Computed values

Calculations on a Hf atom (bonded to 4 Cl, and to 2 O of the surface) of intact adsorbed HfCl4 on amorphous HfO2 with 6.7 OH per nm² (coverage 0.84 per nm²) with r2SCAN ΔSCF on r2SCAN+rVV10 geometries (remark: not checked against measurements; one small patch, and a learned potential made the glass; less sure for a transition metal in a compound) yield a Hf 4f7/2 binding energy shift relative to Hf bonded to 4 Cl in gas-phase HfCl4 of -2.50 eV, a ΔBE_initial(Hf 4f7/2) vs. Hf bonded to 4 Cl in HfCl4(g) of -1.44 eV and a screening term in ΔEB(Hf 4f7/2) relative to Hf bound to 4 Cl in HfCl4(g) of -1.06 eV.